With LAK on r2SCAN geometries, we obtain for a Ga atom (bonded to 4 O at 1.81 to 1.90 Å) in low-density amorphous InGaZnO<sub>4</sub> (4.75 g/cm³) (pristine, quenched model 7) (remark: such values missed their lab check; a learned potential made the glass) a ⁷¹Ga QCC (C_Q) of 26.6 MHz.